When CrNa3O4 [I-42m] is calculated with HSE06, the calculated band gap is 2.24 eV. We ran r²SCAN on NiRu9 [P-6m2] (-1.2% biaxial strain in the (0001) plane) and found that its lattice parameter a is 2.667 Å, its unit-cell parameter c is 21.23 Å, its crystallographic density Dx is 12.29 g/cm3, its mean distance to the closest neighbouring atom is 2.613 Å, its distance from nickel to the closest atom in its first coordination shell is 2.565 Å and its distance from nickel to the furthest atom in its first coordination sphere is 2.667 Å.